First-principles data

| compound | symmetry | theory | total magnetic moment per atom [μB/atom] |
|---|---|---|---|
| Al4Cd3Se12Zn4 | P1, no. 1 | DFT (r2SCAN) | 0.00 |
| Mg7Rb2Te8 | P-4m2, no. 115 | r²SCAN+rVV10 | 0.00 |
| Be3Cu2Mg | P6/mmm, no. 191 | DFT (r2SCAN) | 0.00 |
| As3LiO8 | C2/m, no. 12 | r²SCAN+rVV10 | 0.00 |
| FeSnZr | F-43m, no. 216 | DFT (r2SCAN) | 0.61 |
| Mg31O32Sn | Pm-3m, no. 221 | DFT (r2SCAN) | 0.00 |
| Ba4PtCu3 | Amm2 | DFT (r2SCAN) | 0.00 |
| AgHg2Zr5 | I4/mcm, no. 140 | DFT (r2SCAN) | 0.49 |